DFT results

crystal; space group; system; theory; result
orthorhombic LiSr2AgP2; Pmmn; -; MS2; calculated band-gap energy 1.02 eV
Al3In3P2N3Sb; Pmm2; -; MVS; density of states within about 0.4 eV of the Fermi energy 0.198 states/eV per atom
tetragonal Sc3Cu2Hg; P4/mmm; -; HSE12s; density of states within about 0.2 eV of the Fermi energy 0.491 states/eV per atom
trigonal HfZrSi2C4; P3m1; +4.5% biaxial strain in the (0001) plane; ωB97X; calculated band-gap energy 6.45 eV